Calculated properties

Calculations on the reaction O-H* + Ru(tmm)(CO)3 → O-Ru(CO)3(tmm·H)* (Ru(tmm)(CO)3 = tricarbonyl(trimethylenemethane)ruthenium) at a full inhibitor layer of aniline (bound by aniline + OH* → C6H6N* + H2O; 3.6 per nm²), less one molecule per cell, on wurtzite CoO(0001) with 5.7 bridging OH per nm² (a model of cobalt's native oxide) (1.40 nm² cell, gas at 10 Pa) with transition-state theory on HSE06-D3(BJ)//r2SCAN+rVV10 (remark: not checked against measurements; a higher saddle may lie on the way; an unconfirmed saddle; with estimated vibrations) yield a log10 k_fwd (k_fwd in s⁻¹, adsorbed reactant) at 250 °C of 0.5. With transition-state theory on HSE06-D3(BJ)//r2SCAN+rVV10, we obtain for the reaction SiMe2(NMe2)2 → SiMe2(NMe2)* + NMe2* (with one of the surface's OH pulled off it and onto the Si in the product's settled form, so that the unit has no bond to the surface; SiMe2(NMe2)2 = bis(dimethylamino)dimethylsilane) on amorphous Al2O3 with 7.2 OH per nm² (1.11 nm² cell, gas at 10 Pa) (remark: r2SCAN+rVV10 missed its lab check on sticking probabilities; one patch of a glass that a learned potential made; other bonds change too; the saddle covers only part of the step; the slab has a lower form; with estimated vibrations) a log10 k_fwd (k_fwd in s⁻¹, adsorbed reactant) at 250 °C of -4.6. With transition-state theory on rev-vdW-DF2//r2SCAN+rVV10, we obtain for the reaction O-[C3H9Si]* + GaMe3 → O-GaMe2* + [C3H9Si]Me (GaMe3 = trimethylgallium) at a full inhibitor layer of (dimethylamino)trimethylsilane (bound by SiMe3(NMe2) + H* → SiC3H9* + C2H7N; 2.5 per nm²) on amorphous HfO₂ with 6.7 OH/nm² (lateral cell area 1.19 nm², under 10 Pa of gas) (remark: not checked against measurements; one patch of a glass that a learned potential made; with estimated vibrations) a log10 k_fwd (k_fwd in s⁻¹, adsorbed reactant) at 250 °C of -9.3. Calculations on the reaction Ru(PhEt)(Et-chd) → Ru(PhEt)* + Et-chd (Ru(PhEt)(Et-chd) = (1-ethyl-1,4-cyclohexadiene)(ethylbenzene)ruthenium) at a full inhibitor layer of trimethoxy(propyl)silane (bound by Si(nPr)(OMe)3 + H* → SiC5H13O2* + CH4O; 2.8 per nm²) on amorphous SiO₂ with 4.1 OH/nm² (lateral cell area 1.45 nm², under 10 Pa of gas) with transition-state theory on HSE06-D3(BJ)//r2SCAN+rVV10 (remark: not checked against measurements; from a constrained structure, not a true saddle; one patch of a glass that a learned potential made; the slab has a lower form; with estimated vibrations) yield a log10 k_fwd (k_fwd in s⁻¹, adsorbed reactant) at 250 °C of -45.8. With transition-state theory on optB88-vdW//r2SCAN+rVV10, we obtain for the reaction Al(iBu)3 → Al(iBu)2* + iBu* (Al(iBu)3 = triisobutylaluminium) at a full inhibitor layer of butanethiol (bound by BuSH → C4H9S* + ½ H2; 6.1 per nm²) on clean tungsten (110) surface (lateral cell area 1.48 nm², under 10 Pa of gas) (remark: not checked against measurements; from a constrained structure, not a true saddle; with estimated vibrations) a log10 k_fwd (k_fwd in s⁻¹, adsorbed reactant) at 250 °C of -100.1. With transition-state theory on ωB97M-V//r2SCAN+rVV10, we obtain for the reaction N-H* + Hf(NMe2)4 → N-Hf(NMe2)3* + HNMe2 (Hf(NMe2)4 = tetrakis(dimethylamido)hafnium) at a full inhibitor layer of octylphosphonic acid (bound by OctPO3H2 + NH2* → PC8H18O3* + NH3; 4.3 per nm²), less one molecule per cell, on a-Si₃N₄ with an areal density of 4.3 per nm² for NH₂ and 4.3 per nm² for NH (lateral cell area 1.16 nm², under 10 Pa of gas) (remark: not checked against measurements; from a constrained structure, not a true saddle; its edge-sharing tetrahedra may be unusually reactive; one patch of a glass that a learned potential made; the reference layer relaxed to a lower form; the slab has a lower form; with estimated vibrations) a log10 k_fwd (k_fwd in s⁻¹, adsorbed reactant) at 250 °C of -37.4. With transition-state theory on rev-vdW-DF2//r2SCAN+rVV10, we obtain for the reaction HfCp(NMe2)3 → C11H22HfN3* + H* (by C-H scission; HfCp(NMe2)3 = (cyclopentadienyl)tris(dimethylamido)hafnium) at a full inhibitor layer of butyltrihydroxysilane (bound by Si(nBu)(OH)3 → SiC4H11O3* + ½ H2; 5.1 per nm²), less one molecule per cell, on clean ruthenium (0001) surface (lateral cell area 1.57 nm², under 10 Pa of gas) (remark: not checked against measurements; a higher saddle may lie on the way; an unconfirmed saddle; the reference layer relaxed to a lower form; with estimated vibrations) a log10 k_fwd (k_fwd in s⁻¹, adsorbed reactant) at 250 °C of -18.7. Calculations on the reaction Si-H* + HfCl4 → Si-HfCl3* + HCl on Si(110) at 1 ML H coverage (one H on every top-layer Si) (lateral cell area 1.25 nm², under 10 Pa of gas) with transition-state theory on HSE06-D3(BJ)//r2SCAN+rVV10 (remark: r2SCAN+rVV10 missed its lab check on sticking probabilities; with estimated vibrations) yield a log10 k_fwd (k_fwd in s⁻¹, adsorbed reactant) at 250 °C of -7.1. Calculations on the reaction [C4H9S]* + RuCpEt(CO)2 → Et* + [C4H9S]Ru(C5H5)(CO)2 (RuCpEt(CO)2 = dicarbonyl(cyclopentadienyl)(ethyl)ruthenium) at a full inhibitor layer of butanethiol (bound by BuSH → C4H9S* + ½ H2; 6.1 per nm²) on bare Cu(111) (1.48 nm² cell, gas at 10 Pa) with transition-state theory on rev-vdW-DF2//r2SCAN+rVV10 (remark: not checked against measurements; a surface atom is drawn up, over an unknown barrier; an inhibitor lifts off the surface, over an unknown barrier; from a constrained structure, not a true saddle; with estimated vibrations) yield a log10 k_fwd (k_fwd in s⁻¹, adsorbed reactant) at 250 °C of -35.0. Calculations on the reaction O-H* + MoCl5 → O-MoCl4* + HCl at a full inhibitor layer of ethanol (bound by EtOH + OH* → C2H5O* + H2O; 3.4 per nm²), less one molecule per cell, on amorphous MoO3 with 4.1 OH per nm² (a model of molybdenum's native oxide) (1.46 nm² cell, gas at 10 Pa) with transition-state theory on rev-vdW-DF2//r2SCAN+rVV10 (remark: not checked against measurements; a structure isn't fully relaxed; from a constrained structure, not a true saddle; its electronic state is in doubt; one patch of a glass that a learned potential made; the top may be a constrained point on the way into the layer; with estimated vibrations) yield a log10 k_fwd (k_fwd in s⁻¹, adsorbed reactant) at 400 °C of 9.1 and a log10 of the backward rate constant (s⁻¹) at 400 °C of 12.9. With transition-state theory on rev-vdW-DF2//r2SCAN+rVV10, we obtain for the reaction O-H* + HfCl4 → O-HfCl3* + HCl at a full inhibitor layer of butylphosphonic acid (bound by BuPO3H2 + OH* → PC4H10O3* + H2O; 1.4 per nm²), less one molecule per cell, on a-WO₃ surface (4.1 OH nm⁻²) representing the native oxide of tungsten (lateral cell area 1.46 nm², under 10 Pa of gas) (remark: not checked against measurements; one patch of a glass that a learned potential made; with estimated vibrations) a log10 k_fwd (k_fwd in s⁻¹, adsorbed reactant) at 250 °C of 8.1. With transition-state theory on HSE06-D3(BJ)//r2SCAN+rVV10, we obtain for the reaction [C6H5N]H* + Ru(EtCp)2 → [C6H5N]Ru(EtCp)* + EtCpH (Ru(EtCp)2 = bis(ethylcyclopentadienyl)ruthenium) at a full inhibitor layer of aniline (bound by aniline + OH* → C6H6N* + H2O; 4.9 per nm²), less one molecule per cell, on hydroxylated wurtzite ZnO(0001), with 5.6 bridging OH per nm² (1.44 nm² cell, gas at 10 Pa) (remark: not checked against measurements; from a constrained structure, not a true saddle; the polar slab has an unscreened field; with estimated vibrations) a log10 k_fwd (k_fwd in s⁻¹, adsorbed reactant) at 250 °C of -53.8. With transition-state theory on HSE06-D3(BJ)//r2SCAN+rVV10, we obtain for the reaction O-H* + Hf(MeCp)2Me(OMe) → O-Hf(MeCp)2(OMe)* + CH4 (Hf(MeCp)2Me(OMe) = methoxo(methyl)bis(methylcyclopentadienyl)hafnium) on amorphous InGaZnO4 with 6.9 OH per nm² (1.16 nm² cell, gas at 10 Pa) (remark: r2SCAN+rVV10 missed its lab check on sticking probabilities; one patch of a glass that a learned potential made; the slab has a lower form) a log10 k_fwd (k_fwd in s⁻¹, adsorbed reactant) at 250 °C of 7.1. With transition-state theory on optB88-vdW//r2SCAN+rVV10, we obtain for the reaction Ru(EtCp)* + H2 → RuH(EtCp)* + H* (with that H on an atom that held the fragment) on amorphous TiO₂ (4.1 OH per nm²) after chemisorption of (ethylcyclopentadienyl)(pyrrolyl)ruthenium as O-Ru(EtCp)* at O-H* sites with release of pyrrole (lateral cell area 1.46 nm², under 10 Pa of gas) (remark: not checked against measurements; one patch of a glass that a learned potential made; with estimated vibrations) a log10 k_fwd (k_fwd in s⁻¹, adsorbed reactant) at 250 °C of 1.8. With transition-state theory on ωB97M-V//r2SCAN+rVV10, we obtain for the reaction Ru(tmm)(CO)3 → Ru(tmm)(CO)2* + CO (Ru(tmm)(CO)3 = tricarbonyl(trimethylenemethane)ruthenium) at a full inhibitor layer of aniline (bound by aniline + OH* → C6H6N* + H2O; 3.3 per nm²), less one molecule per cell, on hydroxylated h-La₂O₃(0001) with 10.0 OH nm⁻² (lateral cell area 1.20 nm², under 10 Pa of gas) (remark: not checked against measurements; the slab has a lower form; the surface has many forms, and lower ones may exist; with estimated vibrations) a log10 k_fwd (k_fwd in s⁻¹, adsorbed reactant) at 250 °C of -4.1. With transition-state theory on optB88-vdW//r2SCAN+rVV10, we obtain for the reaction Si-H* + Ru(EtCp)2 → Si-Ru(EtCp)* + EtCpH (Ru(EtCp)2 = bis(ethylcyclopentadienyl)ruthenium) on Si₀.₅Ge₀.₅(100)-(2×1):H (1 H per dimer atom) (lateral cell area 1.22 nm², under 10 Pa of gas) (remark: r2SCAN+rVV10 missed its lab check on sticking probabilities; a lower path may exist; one random arrangement of the alloy; with estimated vibrations) a log10 k_fwd (k_fwd in s⁻¹, adsorbed reactant) at 250 °C of -2.4.